First-principles data

CuIr2Ta (P4/mmm, No. 123) by HSE12s → DOS within ~0.4 eV of E_F 0.165 states/eV per atom
Bi2BaO6 (P-31m, No. 162) by DFT (PBEsol) → cell volume per atom 17.3 A^3/atom